crystal & symmetry & functional & remark & m_e* [m0] \\
\hline
B2CS & I-42d & DFT-PBEsol & - & 0.36 \\
ordered InP0.6As0.4 & Imm2 & MVS & - & 0.11 \\
Pb2MgS3 & P-3m1 & rev-vdW-DF2 & - & 0.28 \\
MgGeS2 & P63mc & r2SCAN+rVV10 & - & 0.41 \\
Ga2AlSb2As & Imm2 & DFT-r2SCAN & doubtful & 0.21 \\
CsPS2 & R-3m & DFT-PBEsol & - & 0.22 \\
La4TeSe3Cl4 & Fmm2 & r2SCAN+D3(BJ) & - & 1.72 \\
Au3NbSe2STe & Cm & DFT-PBEsol & - & 0.23 \\
La2OSeF2 & R-3m & DFT-r2SCAN & - & 1.47 \\
Li2BaSe2 & I4/mmm & SCAN+rVV10 & doubtful & 0.49 \\
Ba2AuO2F & R-3m & PBEsol+D3 & - & 0.76 \\
NaBeAs & P4/nmm & DFT-PBEsol & doubtful & 0.34 \\